C$_{14}$H$_{22}$N$_8$O$_{12}$ in P-1, No. 2 / r²SCAN+rVV10 / shortest H–N bond length: 1.03 Å / shortest C–H bond length: 1.08 Å / shortest O–N bond length: 1.24 Å / shortest C–N bond length: 1.34 Å
Na2CeVF8 in P2/m / r²SCAN+U / shortest V–F bond length: 1.90 Å / shortest Na–F bond length: 2.28 Å / shortest Ce–F bond length: 2.31 Å